{"formula": "FeCoPdNi", "sg": "Pmmm", "case": "-2% axial strain in the [100] direction", "xc": "MACE-MPA-0 (machine-learned potential)", "strain energy per atom [meV per atom]": 2.261, "uniaxial tensile stress (negative in compression) [GPa]": -2.757}
{"formula": "IrCoNi2Si4", "sg": "Pm", "case": "biaxially strained by +2.4% in the (001) plane", "xc": "GFN1-xTB (tight binding)", "remark": "doubtful: it relaxed to a cell whose proportions differ from the given one's by over 8%", "strain energy per atom [meV per atom]": 9.406, "mean in-plane normal stress in the tension-positive convention [GPa]": 4.090}
{"formula": "KBiHf2O6", "sg": "Amm2", "case": "biaxially strained by +1.5% in the (100) plane", "xc": "PET-OMat-S (machine-learned potential)", "strain energy per atom [meV per atom]": 4.890, "mean in-plane normal stress in the tension-positive convention [GPa]": 3.446}
{"formula": "ordered Ga0.2Al0.8P0.2As0.8", "sg": "R3m", "case": "biaxially strained by +2% in the (0001) plane", "xc": "PBE", "strain energy per atom [meV per atom]": 8.674, "mean in-plane normal stress in the tension-positive convention [GPa]": 2.927}
{"formula": "ordered Sn0.25Si0.75", "sg": "P3m1", "case": "+1.6% biaxial strain in (0001), no Poisson relaxation", "xc": "PW91", "strain energy per atom [meV per atom]": 6.328, "mean in-plane normal stress in the tension-positive convention [GPa]": 2.461}
{"formula": "cubic antiperovskite Ba3NAs", "case": "+0.5% axial strain in the [111] direction", "xc": "PBEsol", "strain energy per atom [meV per atom]": 0.114, "uniaxial tensile stress (negative in compression) [GPa]": 0.300}
{"formula": "K2TaSbO6", "sg": "P4/mmm", "case": "+3% axial strain in the [110] direction", "xc": "r2SCAN", "strain energy per atom [meV per atom]": 10.04, "uniaxial tensile stress (negative in compression) [GPa]": 8.702}
{"formula": "Na2CaSnO4", "sg": "C2/m", "case": "biaxially strained by -1.6% in the (010) plane", "xc": "PET-OMAD-S (machine-learned potential)", "strain energy per atom [meV per atom]": 3.518, "mean in-plane normal stress in the tension-positive convention [GPa]": -2.846}
{"formula": "beta-gallium selenide", "case": "biaxially strained by +2.4% in the (0001) plane", "xc": "LDA", "strain energy per atom [meV per atom]": 9.414, "mean in-plane normal stress in the tension-positive convention [GPa]": 2.667}
{"formula": "Li6SiMoO8", "sg": "Pm", "case": "biaxially strained by -1.5% in the (001) plane", "xc": "PBE", "strain energy per atom [meV per atom]": 2.273, "mean in-plane normal stress in the tension-positive convention [GPa]": -1.900}
{"formula": "ordered In0.5Ga0.5N", "sg": "Cm", "case": "-4.5% axial strain along [001] at fixed cross-section", "xc": "GFN1-xTB (tight binding)", "strain energy per atom [meV per atom]": 13.59, "uniaxial tensile stress (negative in compression) [GPa]": -6.539}
{"formula": "Ga4Al4N7As", "sg": "Pm", "case": "+1.6% axial strain in the [100] direction", "xc": "PET-OMat-S (machine-learned potential)", "strain energy per atom [meV per atom]": 2.390, "uniaxial tensile stress (negative in compression) [GPa]": 3.858}
{"formula": "ordered Zr0.5Ti0.5O2", "sg": "P21212", "case": "biaxially strained by -1.5% in the (010) plane", "xc": "PBE", "strain energy per atom [meV per atom]": 5.532, "mean in-plane normal stress in the tension-positive convention [GPa]": -4.916}
{"formula": "FePdPt2", "sg": "Pmmm", "case": "applied [010]–[100] shear of +1.5%", "xc": "EAM (force field)", "strain energy per atom [meV per atom]": 0.978, "τ [GPa]": 1.507}
{"formula": "NaAuTe", "sg": "P63/mmc", "case": "+1% axial strain in the [0001] direction", "xc": "vdW-DF", "strain energy per atom [meV per atom]": 0.313, "uniaxial tensile stress (negative in compression) [GPa]": 0.317}
{"formula": "ordered In0.25Ga0.75As", "sg": "Cm", "case": "biaxially strained by -0.8% in the (100) plane", "xc": "PET-OMat-S+D3(BJ) (machine-learned potential)", "strain energy per atom [meV per atom]": 1.431, "mean in-plane normal stress in the tension-positive convention [GPa]": -1.194}
{"formula": "LaYTaNbO8", "sg": "P2", "case": "biaxially strained by +1.5% in the (001) plane", "xc": "CHGNet 0.3.0+D3(BJ) (machine-learned potential)", "strain energy per atom [meV per atom]": 2.984, "mean in-plane normal stress in the tension-positive convention [GPa]": 2.268}
{"formula": "γ-copper(I) bromide", "sg": "F-43m", "case": "biaxially strained by +3% in the (001) plane", "xc": "PBEsol", "strain energy per atom [meV per atom]": 4.105, "mean in-plane normal stress in the tension-positive convention [GPa]": 1.022}
{"formula": "CdF2", "sg": "P42/mnm", "case": "-2.4% biaxial strain in the (001) plane", "xc": "PET-MAD-S 1.6 (machine-learned potential)", "strain energy per atom [meV per atom]": 4.932, "mean in-plane normal stress in the tension-positive convention [GPa]": -2.226}
{"formula": "hexagonal tungsten mononitride", "sg": "P-6m2", "case": "biaxially strained by -1% in the (11-20) plane", "xc": "CHGNet 0.3.0 (machine-learned potential)", "strain energy per atom [meV per atom]": 2.234, "mean in-plane normal stress in the tension-positive convention [GPa]": -3.539}
{"formula": "ordered W0.5Mo0.5SeTe", "sg": "P-6m2", "case": "+1% axial strain in the [11-20] direction", "xc": "rev-vdW-DF2", "strain energy per atom [meV per atom]": 0.991, "uniaxial tensile stress (negative in compression) [GPa]": 1.416}
{"formula": "ordered Cd0.5Zn0.5WO4", "sg": "P2", "case": "biaxially strained by +1.5% in the (100) plane", "xc": "PBEsol", "strain energy per atom [meV per atom]": 3.099, "mean in-plane normal stress in the tension-positive convention [GPa]": 2.998}
{"formula": "WZ indium phosphide", "case": "+4.5% axial strain in the [0001] direction", "xc": "PBEsol", "strain energy per atom [meV per atom]": 17.20, "uniaxial tensile stress (negative in compression) [GPa]": 5.020}
{"formula": "cubic gallium nitride", "case": "+3% axial strain in the [111] direction", "xc": "r2SCAN+D3(BJ)", "strain energy per atom [meV per atom]": 12.02, "uniaxial tensile stress (negative in compression) [GPa]": 11.26}
{"formula": "TiTa", "sg": "Cmmm", "case": "-2.4% axial strain in the [100] direction", "xc": "EAM (force field)", "strain energy per atom [meV per atom]": 2.080, "uniaxial tensile stress (negative in compression) [GPa]": -1.517}
{"formula": "ordered Hf0.25Ti0.75O2", "sg": "Cm", "case": "biaxially strained by -1.5% in the (100) plane", "xc": "PW91", "strain energy per atom [meV per atom]": 4.665, "mean in-plane normal stress in the tension-positive convention [GPa]": -3.898}
{"formula": "Ta2NbW2C5", "sg": "C2/m", "case": "+1.5% axial strain along [001] at fixed cross-section", "xc": "PET-OMAD-S (machine-learned potential)", "strain energy per atom [meV per atom]": 3.236, "uniaxial tensile stress (negative in compression) [GPa]": 6.411}
{"formula": "La2ScAlO6", "sg": "R-3", "case": "biaxially strained by +1.6% in the (0001) plane", "xc": "PBE", "strain energy per atom [meV per atom]": 6.698, "mean in-plane normal stress in the tension-positive convention [GPa]": 5.463}
{"formula": "CoAg3Cu2Sn6", "sg": "P-3m1", "case": "+3% axial strain along [11-20] at fixed cross-section", "xc": "PET-OMat-S (machine-learned potential)", "strain energy per atom [meV per atom]": 4.632, "uniaxial tensile stress (negative in compression) [GPa]": 2.284}
{"formula": "Ta3W2Ru5", "sg": "P2/m", "case": "+2% biaxial strain in the (001) plane", "xc": "MACE-MPA-0 (machine-learned potential)", "strain energy per atom [meV per atom]": 16.60, "mean in-plane normal stress in the tension-positive convention [GPa]": 8.146}
{"formula": "BC8 silicon", "case": "biaxially strained by +3% in the (001) plane", "xc": "PBE", "strain energy per atom [meV per atom]": 18.43, "mean in-plane normal stress in the tension-positive convention [GPa]": 5.248}
{"formula": "SnPbSeTe", "sg": "R3m", "case": "-2.4% axial strain in the [0001] direction", "xc": "rev-vdW-DF2", "strain energy per atom [meV per atom]": 2.346, "uniaxial tensile stress (negative in compression) [GPa]": -0.995}